Computed values

compound  space group  case  method  remark  result
AgCl(s)  Fm-3m  etch reaction AgCl(s) + Hhfac(g) → Ag(hfac)(g) + HCl(g)  RPBE//r2SCAN+rVV10  only r2SCAN+rVV10 has a lab check's verdict  overall reaction energy per atom removed 1.53 eV
wurtzite aluminum nitride  P6_3mc, #186  (N_{i} + N_{i}) complex, charge +1, spin 1/2, about C1 symmetry, nucleus: Al with 5 N at 1.78 to 2.28 Å, 2.28 Å from the atom with the most spin  DD-PBE0 on HSE06 geometries  -  ²⁷Al nuclear quadrupole coupling constant (NQCC) -18.2 MHz; integrated spin magnetization in the atom's Voronoi volume 0.008 electrons